{"formula": "vacuum-separated ZrO2 (001) slab containing 6 cation layers and constructed from the monoclinic structure (space group P21/c)", "case": "p(2×1), clean surfaces, 2 substitutional La at Zr sites with 1 O vacancy per 54 Å² cell, dopants in the middle of the film", "xc": "PBEsol on r2SCAN+rVV10 geometries", "remark": "not checked against measurements; the doped film is only metastable", "E_sol (from h-La2O3, releasing m-ZrO2) [eV per La]": 0.352, "absolute difference in vacuum-level step between the doped and undoped films [eV]": 0.33}
{"formula": "vacuum-separated Hf0.5Zr0.5O2 (001) slab containing 6 cation layers and constructed from the monoclinic structure (space group P21/c)", "case": "Hf and Zr in alternate planes, 2×1 cell, bare, doped with 1 La for Hf and 1 interstitial H per 53 Å² cell, dopants in the outermost cation layer at the face with the lower vacuum level before doping", "xc": "r2SCAN+rVV10", "remark": "not checked against measurements", "energy to dissolve hexagonal La2O3 along with H2O in the host and precipitate monoclinic HfO2 [eV per La]": -2.400, "doping-induced shift in the vacuum-level offset (high-E_vac side minus low-E_vac side, as assigned before doping) [eV]": 0.55}
{"formula": "vacuum-separated HfO2 (001) slab containing 6 cation layers and constructed from the monoclinic structure (space group P21/c)", "case": "2×1, no adsorbates, 1 La_Hf + 1 F_O / 53 Å², dopants mid-film", "xc": "r2SCAN on r2SCAN+rVV10 geometries", "remark": "not checked against measurements", "La solution energy with hexagonal La2O3 and HF as sources and monoclinic HfO2 and H2O as sinks [eV per La]": 0.178, "absolute difference in vacuum-level step between the doped and undoped films [eV]": 0.35}